First-principles data

DFT-PBE run on orthorhombic BaO6SnSrTi (Pmmm) finished: K_0 = 152 GPa
DFT-PBEsol run on Y3ThN4 (Pm-3m) finished: K_0 = 178 GPa
PET-MAD-S 1.6 (machine-learned potential) run on B2 LaMg finished: K_0 = 33 GPa
SevenNet-l3i5 (machine-learned potential) run on monoclinic GeHfN2O (Cm) finished: K_0 = 88 GPa
EAM (force field) run on cubic Ag2Mg (Fd-3m) finished: K_0 = 79 GPa
DFT-PBEsol run on Zn4TeS2Se (Pm) finished: K_0 = 65 GPa
DFT-PBE run on In2GaAl3P6 (Cm) finished: K_0 = 73 GPa
DFT-PBEsol run on rhombohedral AlInO3 (R3c) finished: K_0 = 184 GPa